Within r²SCAN, PdTe2 (space group P-3m1) (-2.25% uniaxial strain along [0001]) is found to have a D(E) averaged from about 0.2 eV below to about 0.2 eV above E_F of 0.469 states/eV per atom, an average band velocity magnitude at E_F of 6.593 10⁵ m/s, an energy relative to the unstrained structure of 1.750 meV atom⁻¹ and a σ (uniaxial, tension positive) of -0.998 GPa.
Within PBEsol, RbK3S2 (space group P-4m2) is found to have a calculated direct gap E_g,dir of 2.231 eV.
Mg2GeO4 (space group Fd-3m) was studied in SevenNet-l3i5 (machine-learned potential), where its ΔH_f equals -2.3 eV/atom.
YSc2N3 (space group Cmcm) was studied in HISS+SOC, where its calculated direct gap E_g,dir equals 1.568 eV and its directional harmonic mean hole mass ⟨1/m_h*⟩⁻¹ equals 0.362 m₀.